Simulation summary

At the r2SCAN meta-GGA level, La$_{3}$Ni$_{4}$Sm (#25) (remark: 4f levels left out) shows a calculated band gap of 0.00 eV.

According to r2SCAN meta-GGA, a neutral nitrogen vacancy in GaNZr$_{3}$ (#63) (N-rich) has a formation energy of 4.90 eV.

At the r2SCAN+U level, GeO$_{24}$V$_{5}$Y$_{6}$ (#2) shows a density of 4.30 g/cm³ and an energy above competing phases of 41 meV/atom.

According to r2SCAN meta-GGA, AsLaO$_{9}$W$_{2}$ (#15) has a net magnetic moment of 0.00 μB per atom.

At the r2SCAN meta-GGA level, YInTe2 (R-3m) shows a density of 5.59 g/cm³, an energy above competing phases of 22 meV/atom and a cohesive energy of 3.92 eV/atom.

According to the study of doping limits (r2SCAN, against HSE06's band edges), MgO$_{5}$Sn$_{2}$ (#63) has a p-type doping limit above the valence-band top of 1.74 eV and a n-type doping limit below the conduction-band bottom of -0.59 eV.

At the r2SCAN meta-GGA level, CoNNa$_{2}$ (#164) shows a net magnetic moment of 0.00 μB per atom.

At the rev-vdW-DF2 level, C$_{11}$F$_{24}$S (#1) shows a volume of 13.6 Å³ per atom.

At the r2SCAN meta-GGA level, MoNb$_{4}$Si$_{3}$ (#140) shows a formation energy of -0.67 eV per atom.

At the r2SCAN meta-GGA level, PtRe (#166) shows a formation energy of 0.00 eV per atom.

At the r2SCAN+rVV10 level, Tl2TiSi3O9 (P63/m) shows a density of 5.67 g/cm³ and a cohesive energy of 6.03 eV/atom.

At the r2SCAN+rVV10 level, ordered In$_{1.5}$Ga$_{0.5}$S$_{3}$ (#141) shows a net magnetic moment of 0.00 μB per atom.

At the r2SCAN meta-GGA level, the (001) surface of Ta2Ir5Pd (P4/mmm) shows a surface energy of 3.13 J/m².

At the a learned potential, on slabs that it relaxed and DFT didn't level, KHf3O2N2 (R-3m) shows a share of the equilibrium shape on its main form of face, from slabs that a learned potential relaxed and DFT didn't of 59 %, an elongation of the equilibrium shape, from slabs that a learned potential relaxed and DFT didn't of 1 and a sphericity of the equilibrium shape, from slabs that a learned potential relaxed and DFT didn't of 0.71.

At the r2SCAN meta-GGA level, the (21-31) surface of Y3InO6 (R-3) shows a surface energy of 1.34 J/m².

According to r2SCAN meta-GGA, O$_{7}$Rb$_{2}$ThTi$_{2}$ (#139) has a density of 5.98 g/cm³, an energy above competing phases of 53 meV/atom and a cohesive energy of 6.23 eV/atom.

At the r2SCAN meta-GGA level, Ge$_{2}$Ir$_{2}$La (#129) shows a density of 11.87 g/cm³, an energy above competing phases of -62 meV/atom, a cohesive energy of 6.05 eV/atom and a states at Fermi level of 0.52 per eV per atom.

According to DFT (PBEsol), the (013) face of Co$_{2}$GaLu$_{2}$ (#71) (no spin) has a work function of 3.63 eV.

According to band alignment in G0W0 (on r2SCAN's bands), the (001) face of Bi$_{6}$Cl$_{6}$MoO$_{9}$ (#11) has an ionisation energy by G0W0 of 8.74 eV and an electron affinity by G0W0 at the most stable face of 6.51 eV.

At the r2SCAN+U level, MnO$_{4}$Sb (#65) shows a largest atomic moment of 3.37 μB, a magnetisation of 0.00 T and a lead of parallel spins over the best other order of -42 meV per magnetic atom.

At the r2SCAN, without spin-orbit coupling, over all directions level, Cu$_{2}$GeSe$_{4}$Sr (#40) shows a mean electron effective mass of 0.59 electron masses.

At the r2SCAN meta-GGA level, the (011) face of AlReZn$_{5}$ (#71) shows a work function of 3.97 eV.

At the r2SCAN meta-GGA level, MnNi$_{2}$Pd$_{3}$ (#164) shows a formation energy of -0.16 eV per atom.

At the r2SCAN+U+rVV10 level, F$_{4}$Ti (#88) shows a net magnetic moment of 0.00 μB per atom.